DFT results

Q: What does PBE give for Cr₂NaS₄(110) [P2/m] (11.9 Å thick)?
A: The surface energy is 0.35 J/m2.

Q: What does PET-MAD-S 1.6+D3(BJ) (machine-learned potential) give for the (11-20) surface of In4AlP3Sb2 [R3m] (6.4 Å film)?
A: The surface energy is 0.75 J/m2.

Q: What does PET-OMat-S (machine-learned potential) give for the (010) surface of SnSiO4 [Cmmm] (9.7 Å film)?
A: The surface energy is 1.16 J/m2.

Task: estimate the PBE result for the (11-20) surface of CdHg2STe2 [P3m1] (6.8 Å film).
Answer: surface energy 0.14 J/m2

Task: estimate the PBEsol result for alpha-molybdenum diboride(10-11) [P6/mmm] (8.2 Å thick).
Answer: surface energy 1.37 J/m2

Task: estimate the revPBE result for InScNBi(11-20) [P3m1] (3.6 Å thick) (remark: doubtful: it includes the strain energy of another functional's geometry).
Answer: surface energy 0.02 J/m2

Task: estimate the PET-OMAD-S+D3(BJ) (machine-learned potential) result for Al₃Ga₂InSb₆(100) [C2] (20.0 Å thick).
Answer: surface energy 0.80 J/m2

Q: What does MEAM (force field) give for Co₂Pd(10-10) [P6₃/mmc] (14.5 Å thick)?
A: The surface energy is 1.99 J/m2.

Task: estimate the PBEsol result for AlInCu₂O₄(010) [C2/m] (6.1 Å thick).
Answer: surface energy 0.91 J/m2

Task: estimate the PBEsol result for MoW₂Si₆(100) [C2/m] (11.7 Å thick).
Answer: surface energy 2.75 J/m2

Q: What does PBEsol+D3(BJ) give for wurtzite aluminium phosphide(11-20) (15.5 Å thick) (remark: doubtful: it includes the strain energy of another functional's geometry)?
A: The surface energy is 1.16 J/m2.

Task: estimate the PBE result for AgCoFe₂(110) [Pmmm] (8.6 Å thick).
Answer: surface energy 1.56 J/m2

Task: estimate the PBEsol result for the (10-10) surface of PtPdSi [P-62m] (22.2 Å film).
Answer: surface energy 1.85 J/m2

Task: estimate the PET-OMAD-S (machine-learned potential) result for Sn₂AuPd(10-10) [P-3m1] (7.3 Å thick).
Answer: surface energy 0.79 J/m2

Q: What does r²SCAN give for Al₃As₂Sb(11-20) [P3m1] (8.3 Å thick)?
A: The surface energy is 0.70 J/m2.

Task: estimate the PBEsol result for the (010) surface of AgTlTe [Pnma] (4.9 Å film) (remark: doubtful: it includes the strain energy of another functional's geometry).
Answer: surface energy 0.28 J/m2

Q: What does PBEsol give for TaTiGe₂Si₂(100) [C2] (6.4 Å thick)?
A: The surface energy is 1.96 J/m2.

Task: estimate the PET-OMat-S (machine-learned potential) result for the (100) surface of orthorhombic PtSi [Pnma] (5.6 Å film).
Answer: surface energy 1.30 J/m2

Task: estimate the PBE result for the (10-10) surface plane of mercuric sulfide (HgS) [P6₃mc] (3.7 Å thick).
Answer: surface energy 0.11 J/m2

Q: What does PBE give for HfSrCO(11-20) [R3m] (5.2 Å thick)?
A: The surface energy is 1.56 J/m2.

Task: estimate the CHGNet 0.3.0 (machine-learned potential) result for double hexagonal close-packed lanthanum(0001) (21.2 Å thick).
Answer: surface energy 0.45 J/m2

Task: estimate the LDA result for rhombohedral aluminium carbide(11-20) (5.0 Å thick) (remark: doubtful: it includes the strain energy of another functional's geometry).
Answer: surface energy 2.33 J/m2

Q: What does PBEsol give for B2 ruthenium aluminide(110) [Pm-3m] (10.5 Å thick)?
A: The surface energy is 2.56 J/m2.

Task: estimate the r²SCAN result for AlIn₂PAs₂(010) [Cm] (8.4 Å thick) (remark: doubtful: it includes the strain energy of another functional's geometry).
Answer: surface energy 0.69 J/m2